Simulation summary

Q: What does PBEsol give for Fe replacing Zn (Fe_Zn) in MgZn2O3 (I-4m2) (under -2.4% of biaxial strain in the (001) plane, 1 in 18) (remark: doubtful: the moment doesn't fit the electron count, so bands are partly filled on this k-mesh)?
A: The net μ_spin per cell is 4.383 μB and the largest atomic spin magnetic moment is 3.315 μB.